Q: What does PBE give for a (110) thin film of Na₂Te (about 8 Å thick, with K for the outermost Na)?
A: The mean distance to the nearest neighbour is 3.223 Å, the height between the outermost atoms is 5.909 Å and the distance from a replaced site to the nearest atom of the rest of the film is 3.236 Å.

Q: What does PBEsol give for trigonal Ga₄Al₂N₅P in P3m1, #156?
A: The density of states within about 0.4 eV of the Fermi level is 0.053 states/eV per atom.

Task: estimate the MEAM (force field) result for L12 PdNi₃ in Pm-3m, #221.
Answer: volume 12 Å³ per atom

Q: What does PBE give for the (110) surface of cubic ZnPb in Pm-3m, #221 (10.4 Å film)?
A: The mean distance to the nearest neighbour is 3.097 Å, the distance between the film's outermost nuclei is 7.663 Å and the shortest distance between two atoms is 3.063 Å.

Task: estimate the PBE result for aluminum incorporated on the tin sublattice in trigonal SnSiGe₂ in P3m1, #156 (1 in 9).
Answer: density of states within about 0.4 eV of the Fermi level 0.117 states/eV per atom

Task: estimate the SevenNet-0 (machine-learned potential) result for the (110) surface of chalcopyrite BeSnP₂ (5.7 Å film).
Answer: surface energy 0.7 J/m²

Task: estimate the PBE+D3 result for the (11-20) surface of trigonal Si₃GeSn₂ in P3m1, #156 (8.3 Å film, hydrogen-capped).
Answer: electron affinity 3.4 eV

Q: What does PBE give for monoclinic Zn₅SSe₄ in Cm, #8?
A: The lattice constant a is 6.955 Å, the lattice constant b is 4.016 Å and the lattice constant c is 16.56 Å.

Task: estimate the PBEsol result for the (110) surface of orthorhombic Cd₂ZnTe₃ in Cmc2₁, #36 (13.2 Å film).
Answer: mean distance to the nearest neighbour 2.668 Å, distance between the film's outermost nuclei 12.63 Å and shortest distance between two atoms 2.560 Å

Task: estimate the optB88-vdW result for mercury incorporated on the aluminum sublattice (site 1 of 4) in monoclinic Ti₂NbAl₉ in C2/m, #12 (1 in 18).
Answer: density of states within about 0.4 eV of the Fermi level 0.424 states/eV per atom

Task: estimate the r2SCAN+SOC result for monoclinic NbSnS₃Se in Cm, #8 (remark: doubtful: it includes the strain energy of another functional's geometry).
Answer: formation energy -0.8 eV per atom

Q: What does MACE-MPA-0 (machine-learned potential) give for cubic Ge₅C₃ in P-43m, #215?
A: The bulk modulus is 178 GPa.

Task: estimate the PBEsol result for PtPdGe2 in Pmc21.
Answer: density of states within about 0.2 eV of the Fermi level 0.279 states/eV per atom

Q: What does PBEsol give for hexagonal BaNbS₃ in P6₃/mmc, #194?
A: The formation energy is -1.6 eV per atom.

Task: estimate the HSE06@PBE result for the (010) surface of orthorhombic LaAsTe in Pnma, #62 (8.3 Å film).
Answer: electron affinity 3.0 eV

Q: What does PBE+D3(BJ) give for a sheet of In4TeSeS2 in Cm (2 layers)?
A: The hole mass (harmonic mean over directions) is 2.382 m_e.

Q: What does PBE+D3(BJ) give for mercury incorporated on the gallium sublattice (next to 1 Ga and 3 Se) in trigonal InGa₃Se₃S in P3m1, #156 (8.33% Hg)?
A: The lattice constant a is 3.816 Å, the lattice constant c is 15.85 Å, the mean distance from the doped site to its 4 nearest neighbours is 2.626 Å and the change in volume per atom is 0.393 %.

Q: What does r2SCAN+D3(BJ) give for a sheet of BiSbSeTe2 in C2/m (1 layer)?
A: The calculated smallest direct gap is 1.269 eV.

Task: estimate the PBE+D3(BJ) result for tin incorporated on the molybdenum sublattice (next to 3 S and 3 Se) in trigonal Mo₂SSe₃ in P-3m1, #164 (1 in 12) (remark: doubtful).
Answer: net spin moment of the cell 0.169 μB and largest spin moment on one atom 0.050 μB

Q: What does PBE give for the (100) surface of epsilon-Ag₃Sn (4.8 Å film)?
A: The work function is 4.3 eV.

Task: estimate the r2SCAN result for the (11-20) surface of hexagonal MoWN₂ in P-6m2, #187 (4.3 Å film).
Answer: mean distance to the nearest neighbour 2.080 Å, distance between the film's outermost nuclei 2.707 Å and shortest distance between two atoms 2.045 Å

Task: estimate the MACE-MPA-0 (machine-learned potential) result for tetragonal La₈Sn₅Pb in I-4, #82.
Answer: volume 34 Å³ per atom

Task: estimate the PET-OMat-S (machine-learned potential) result for rhombohedral InVO₃ in R3c, #161.
Answer: volume 12 Å³ per atom

Task: estimate the GFN1-xTB (tight binding) result for a neutral vacant silicon site (site 2 of 3) in orthorhombic Si₃C in Imm2, #44 (40-atom cell).
Answer: density of states within about 0.4 eV of the Fermi level 0.141 states/eV per atom

Task: estimate the PBE result for a neutral Te vacancy in Li2GeTeO6 in R3 (40-atom cell).
Answer: mean outward shift of the defect site's first shell of neighbours 0.230 Å and largest shift of a host atom 0.428 Å

Q: What does PET-OMat-S+D3(BJ) (machine-learned potential) give for monoclinic In₂ScGaAl₂N₆ in Cm, #8?
A: The transverse speed of sound in a polycrystal is 3.704 km/s and the elastic Debye temperature is 525.9 K.

Task: estimate the r2SCAN+D3(BJ) result for a free-standing 2D crystal of monoclinic Sb₄Se₃Te₃ in Pm, #6 (2 layers).
Answer: mean distance to the nearest neighbour 2.842 Å, height between the outermost atoms 17.40 Å and mean spacing of the layers 10.04 Å

Task: estimate the LDA result for bismuth incorporated on the selenium sublattice in zinc blende HgSe in F-43m, #216 (1 in 16) (remark: doubtful: it includes the strain energy of another functional's geometry).
Answer: substitution energy 1.4 eV

Q: What does PET-OMAD-S (machine-learned potential) give for a free-standing 2D crystal of Sn₂Pt₂Se₃S₅?
A: The energy of mixing from SnPtS4 and SnPtSe4 as such sheets is 13.53 meV/atom.

Q: What does PBEsol give for the (110) surface of HfNiSi in F-43m (6.1 Å film)?
A: The surface energy is 2.5 J/m².

Task: estimate the r2SCAN+rVV10 result for monoclinic HfZrCoNi₃Si₄ in P2, #3.
Answer: magnetic moment 0.1 μB per atom

Q: What does LDA give for hexagonal Cu₃Sn in P6₃/mmc, #194?
A: The density of states within about 0.2 eV of the Fermi level is 0.259 states/eV per atom.